Calculated properties

crystal  space group  case  theory  remark  result
Ba₄Ru₃O₁₀  Cmce  In at the Ru position (site 1 of 2), 1 out of 6  HSEsol  -  total spin magnetic moment of the cell 9 μ_B; maximum spin magnetic moment on a single atom 1.540 μ_B
V₅RuSi₂  P4̄m2  neutral vanadium-site vacancy (site 2 of 2), relative to the pure elements, supercell of 32 atoms  LDA  doubtful: it includes the strain energy of another functional's geometry  formation energy 3.4 eV
Ag₂HgSnSe₂Te₂  Fmm2  -  vdW-DF-cx  -  density of states within about 0.4 eV of the Fermi energy 0.153 states/eV per atom
Hf₂Zn₃  Cmcm  -  GGA-PBEsol  -  density of states within about 0.2 eV of the Fermi energy 0.801 states/eV per atom; modulus of rigidity (Hill average) 68.56 GPa; Young's modulus (Voigt–Reuss–Hill average) 173.0 GPa; ν_VRH 0.262; longitudinal wave speed cL in a polycrystal 4.414 km s⁻¹; shear sound speed (polycrystalline) 2.507 km s⁻¹
Hf3Ru2Pd  P4/mmm  (110) surface, 9.0 Å film  HSE  -  work function φ 4.2 eV
Ti₂As  Pnma  -  mBEEF  -  density of states within about 0.4 eV of the Fermi energy 0.777 states/eV per atom
UMoC₂(001) surface  Pnma  5.5 Å thick film  SG4  doubtful: it includes the strain energy of another functional's geometry  surface energy 3.4 J m⁻²
InAlTe₃(010) surface  P2₁/c  16.2 Å thick film  GGA-PBEsol  -  ionization potential (IP) 5.4 eV
tetragonal cerium dicarbide  I4/mmm  -  r²SCAN  doubtful: the average over energy may be far from the value at the Fermi level itself, and can even change the other way  density of states within about 0.2 eV of the Fermi energy 1.408 states/eV per atom
Sn₃Ge₃Si₄  Cm  neutral Ge self-interstitial, relative to the pure elements, supercell of 30 atoms  LDA  doubtful: it includes the strain energy of another functional's geometry  formation energy 2.6 eV
HfZr2Rh2NiAl3  Amm2  (010) surface, 12.1 Å film  r2SCAN+rVV10  -  density of states within about 0.2 eV of the Fermi energy 0.676 states/eV per atom
PtPd₂Ni₄  R3m  -  r²SCAN  -  calculated bandgap 0.0 eV